First-principles data

At the DFT-r2SCAN level, Au4 Bi2 Ga1 In1 in P2/m shows a states at the Fermi level of 0.42 per eV per atom.

According to DFT-r2SCAN, Ce1 P2 Rh2 in P4/nmm has a states at the Fermi level of 0.59 per eV per atom.

According to DFT-r2SCAN, Ca4 Pb3 Tl1 in P4/mmm has a states at the Fermi level of 0.41 per eV per atom.

At the DFT-r2SCAN level, Ga1 La2 Pt4 Sn3 in P-4m2 shows a states at the Fermi level of 0.50 per eV per atom.

At the DFT-r2SCAN level, Ga3 Mg3 Pd2 Rh1 in P-62m shows a states at the Fermi level of 0.36 per eV per atom.

According to DFT-r2SCAN, Fe1 Ir1 Pd1 Rh1 in P4mm has a states at the Fermi level of 1.03 per eV per atom.

According to DFT-r2SCAN, Hf2 In1 Ti1 in P4/mmm has a states at the Fermi level of 0.72 per eV per atom.

At the DFT-r2SCAN level, Al2 Ca1 Pd4 Zn1 in R-3m shows a states at the Fermi level of 0.36 per eV per atom.

At the DFT-r2SCAN level, Al1 Cu1 Fe1 S4 in P4122 shows a states at the Fermi level of 0.086 per eV per atom.

According to DFT-r2SCAN, Ag1 Mg2 Sn1 in P4/mmm has a states at the Fermi level of 0.31 per eV per atom.

According to DFT-r2SCAN, Ag8ZnAl2 in C2/m has a states at the Fermi level of 0.24 per eV per atom.

At the r²SCAN+U level, O10 Pa1 U4 in I4/m shows a states at the Fermi level of 0.27 per eV per atom.